Calculated properties

monoclinic ZrO2 in P21/c, F on O's site next to La on Zr's site; r2SCAN meta-GGA; minimum energy found with respect to the nearest pair for charge 0 and defect–defect distance 3.61 Å 0.25 eV; minimum energy found with respect to the nearest pair for charge 0 and defect–defect distance 3.75 Å 0.32 eV; minimum energy found with respect to the nearest pair for charge 0 and defect–defect distance 3.96 Å 0.27 eV; minimum energy found with respect to the nearest pair for charge 0 and defect–defect distance 4.31 Å 0.30 eV; minimum energy found with respect to the nearest pair for charge 0 and defect–defect distance 4.57 Å 0.29 eV; minimum energy found with respect to the nearest pair for charge 0 and defect–defect distance 4.81 Å 0.25 eV
SbAs3Se6 in P21/m, Er on Sb's site; HSE06 hybrid DFT (remark: 4f levels left out); transition level (2+/0) above E_v 0.24 eV; transition level (2+/0) below E_c 0.71 eV
I-Cu₂WS₄, interstitial hydrogen atom (Hᵢ), Δμ at the growth limit of lowest defect ΔH_f; r2SCAN+rVV10 with HSE06 band edges; midgap formation energy 1.77 eV
tetragonal Ba3 N2 O1 Zn1 in P4/mmm, No. 123, carbon substituting for nitrogen (CN); r2SCAN with HSE06 band edges; no. of unpaired electrons for defect charge +1 2; no. of unpaired electrons for defect charge 0 1; no. of unpaired electrons for defect charge -1 0.00
orthorhombic Ag2 Ge1 O3 in P2₁2₁2₁, No. 19, (001)-oriented surface, top layer Ag, then O, from the bulk band edges; HSE06 hybrid DFT; ionization energy 7.1 eV
orthorhombic Br1 Fe1 O1 in Pmmn, No. 59; r2SCAN+U+rVV10; calculated E_g^dir 1.65 eV
orthorhombic O3 Sc1 Y1 in Ibca, No. 73, yttrium-on-scandium antisite defect (YSc), Wyckoff 8c, x = 0.46, y = 0, z = 0.25; r2SCAN with HSE06 band edges (remark: further charges may be stable); no. of unpaired electrons for defect charge 0 0.00; no. of unpaired electrons for defect charge -1 1
rhombohedral Br1 Cl1 H1 Y1 in R3m, No. 160; r2SCAN+rVV10; layer-to-layer distance in the crystal 6.75 Å; minimum interatomic separation between neighbouring layers 3.78 Å